Simulation summary

Formula	Space group	System	Functional	Remark	Result
ordered InP₀.₅As₀.₂₅Sb₀.₂₅	Amm2	-	HSE06 hybrid DFT	-	calculated widest gap in the density of states around EF 0.461 eV; calculated energy of the lowest unoccupied state relative to the highest occupied state 0.461 eV
ordered SrS₀.₂Se₀.₈	I4/mmm	v_Se⁰ (site 2 of 2), 30-atom cell	HSE06 hybrid DFT	-	calculated widest gap in the density of states around EF 2.040 eV; calculated energy of the lowest unoccupied state relative to the highest occupied state 0.518 eV; net spin magnetic moment per cell 0.000 μ_B; maximum atom-resolved spin moment 0.000 μ_B
Cs2ThH2S4	P-1	Br substituting for S (next to 2 Th), 1 in 16	HSE06 hybrid DFT	doubtful	calculated widest gap in the density of states around EF 3.055 eV; net spin magnetic moment per cell 1 μ_B
HNiOF	R3m	v_O⁰, 28-atom cell	HSE06 hybrid DFT	-	calculated widest gap in the density of states around EF 4.162 eV; calculated energy of the lowest unoccupied state relative to the highest occupied state 4.162 eV; net spin magnetic moment per cell 14 μ_B; maximum atom-resolved spin moment 1.753 μ_B
Lu3BiO3	C2/m	Sb substituting for Bi, 1 in 4	HISS+SOC	-	calculated widest gap in the density of states around EF 0.728 eV; calculated energy of the lowest unoccupied state relative to the highest occupied state 0.728 eV
Ca₂Ga₂O₅	Ima2	-	DD-r²SCANH	-	calculated widest gap in the density of states around EF 5.370 eV; calculated energy of the lowest unoccupied state relative to the highest occupied state 5.370 eV
Cd6SeTe5	P1	neutral O interstitial, 24-atom cell	TPSSh	-	calculated widest gap in the density of states around EF 1.437 eV; calculated energy of the lowest unoccupied state relative to the highest occupied state 1.437 eV
RbAgI₂	I4̄m2	Br_I, 1 in 18	DD-RSH-CAM	-	calculated widest gap in the density of states around EF 4.501 eV; calculated energy of the lowest unoccupied state relative to the highest occupied state 4.501 eV